According to r²SCAN+U, MnCrSnO6 [P42nm] has an elastic stiffness C11 of 300 GPa, an elastic stiffness C12 of 208 GPa, an elastic stiffness C13 of 160 GPa, an elastic stiffness C33 of 453 GPa, an elastic stiffness C44 of 107 GPa and an elastic stiffness C66 of 229 GPa. At the r²SCAN level, La6Ni2Ru [P21/c] shows a La 5d contribution to N(EF) in states per eV per La atom of 1.00, a La 4f contribution to N(EF) in states per eV per La atom of 0.092, a Ni 3d contribution to N(EF) in states per eV per Ni atom of 0.24 and a Ru 4d contribution to N(EF) in states per eV per Ru atom of 0.27. At the r²SCAN with spin–orbit coupling level, Cs2SnSb2S6 [P-3] shows a valence-band spin splitting of 0.00 meV, a k-linear spin-splitting coefficient of the valence band of 0.00 eV Å, a spin-orbit-induced spin splitting in the conduction band of 0.00 meV and a SOC-induced spin-splitting parameter α (conduction band) of 0.00 eV Å. According to r²SCAN+U, geigerite (Mn5(HAsO4)2(AsO4)2·10H2O) has a mn* at 13° to the bc-plane normal of 0.44 m₀, an effective electron mass along a direction 10° from [010] of 0.51 m₀ and a conduction-band effective mass at 2° from the normal to the (001) plane of 0.64 m₀. At the r²SCAN level, the 121Sb Mössbauer spectrum of Pb4MnSb3O13 [Cm] shows a site-averaged isomer shift δIS (rel. to InSb) of 7.97 mm/s. At the r²SCAN with spin–orbit coupling level, TlSeS2 [P1] shows a valence-band spin splitting of 11 meV, a k-linear spin-splitting coefficient of the valence band of 0.14 eV Å, a spin-orbit-induced spin splitting in the conduction band of 26 meV and a SOC-induced spin-splitting parameter α (conduction band) of 0.33 eV Å. According to HSE, BiHgN [P-1] has a calculated band gap including spin-orbit coupling of 0.00 eV. According to r²SCAN, LaRhCuAl2 [P4/nmm] has a Cu 3d orbital occupancy per atom of 9.7, a centroid of the occupied Cu 3d PDOS (EF = 0) of -3.46 eV, an Al 3p orbital occupancy per atom of 2.2 and a centroid of the occupied Al 3p PDOS (EF = 0) of -2.73 eV. According to r²SCAN+rVV10, Ba6RhAs2I3 [C2/m] has a mean atoms-in-molecules (AIM) basin volume for Ba of 30.2 Å3, a mean atoms-in-molecules (AIM) basin volume for Rh of 39.9 Å3, a mean atoms-in-molecules (AIM) basin volume for As of 46.3 Å3 and a mean atoms-in-molecules (AIM) basin volume for I of 54.2 Å3. At the r²SCAN+rVV10 level, SrAg2RuCl8 [P-1] shows an electron band mass of 5.90 m₀. At the HSE level, Cs2(C6HO4Cl2)2(C6H2O4Cl2)·6H2O [P-1] shows a calculated minimum vertical gap between the valence and conduction bands of 2.04 eV and a calculated band gap including spin-orbit coupling of 2.04 eV. At the r²SCAN+U level, CsMn(HSO4)(SO4)·2H2O [P1] shows a calculated energy band gap of 4.53 eV. According to r²SCAN, TaNiIrAl [F-43m] has a volume per atom of 14.3 A^3/atom. At the r²SCAN level, YIrO5 [C2/c] shows an interband imaginary permittivity ε″ at 3 eV of 6.0 and an interband imaginary permittivity ε″ at 5 eV of 3.1. At the r²SCAN level, La5Co2Au [I4/mcm] shows a density of states at the Fermi energy of 0.72 per eV per atom. According to r²SCAN, Sr6Rh2Pt [P-31m] has a hyperbolic window width of 0.00 eV and a mean imaginary dielectric constant ε₂ due to interband transitions at wavelengths of 800 to 2500 nm of 22. At the r²SCAN level, Hf2TiPd2Al5 [P4/mbm] shows a Hf-site Vzz of -20.4 ×10²¹ V/m², a hafnium electric field gradient (EFG) asymmetry parameter of 0.97, a Hf NQCC (absolute value) of 1660 MHz, a highest nuclear quadrupole resonance frequency of hafnium of 320 MHz, a Ti-site Vzz of 1.08 ×10²¹ V/m² and a titanium electric field gradient (EFG) asymmetry parameter of 0.00. According to r²SCAN, Tl2Cu(CO3)2 [P21/c] has a valence-band separation Ev1 − Ev2 within the VBM spin channel of 0.09 eV. At the r²SCAN level, CsKBiF6 [P-31c] shows a mean Bader effective charge QB of Cs of 0.95 e, a mean Bader effective charge QB of K of 0.91 e, a mean Bader effective charge QB of Bi of 2.53 e and a mean Bader effective charge QB of F of -0.73 e. At the r²SCAN level, La2YGa2 [P4/mbm] shows an ωp of 2.75 eV, a Fermi velocity vF (rms) of 2.84 ×10⁵ m/s, a ρ0 × λ of 19.9 ×10⁻¹⁶ Ω m², a plasma frequency along the direction where it is lowest of 2.57 eV, a largest principal plasma frequency of 3.08 eV and a ρλ along the most favorable axis of 16.2 ×10⁻¹⁶ Ω m². At the r²SCAN level, Ti2AgAu [Pmma] shows a Ti 3d contribution to N(EF) in states per eV per Ti atom of 0.66, an Ag 4d contribution to N(EF) in states per eV per Ag atom of 0.034 and an Au 5d contribution to N(EF) in states per eV per Au atom of 0.043. At the r²SCAN shifted to the HSE06 gap with spin–orbit coupling level, CsTlPb2Cl6 [Amm2] shows a RI at 589 nm (along a) of 2.20, a n (E ∥ b, λ = 589 nm) of 2.11 and a RI at 589 nm (along c) of 2.17. At the r²SCAN level, Sc2Ir3Ga5 [Cmc21] shows a density of states at the Fermi energy of 0.43 per eV per atom. At the r²SCAN level, Sr2HfRuO6 [Fm-3m] shows an interband imaginary permittivity ε″ at 0.5 eV of 1.2, an interband imaginary permittivity ε″ at 0.75 eV of 0.27, an interband imaginary permittivity ε″ at 1 eV of 0.06, an interband imaginary permittivity ε″ at 1.25 eV of 0.01, an interband imaginary permittivity ε″ at 1.5 eV of 0.00 and an interband imaginary permittivity ε″ at 2 eV of 0.00.